Simulation summary

DFT (r2SCAN) gives TiTa5W6(001) [Immm] (13.6 Å film) an average nearest-neighbour interatomic distance of 2.740 Å, a slab thickness d between the centres of the outermost atoms of 11.28 Å and a minimum interatomic distance of 2.705 Å.

DFT (r2SCAN) gives SiGe2N4(010) [P21/m] (7.6 Å film) an average nearest-neighbour interatomic distance of 1.736 Å, a slab thickness d between the centres of the outermost atoms of 6.638 Å and a minimum interatomic distance of 1.612 Å.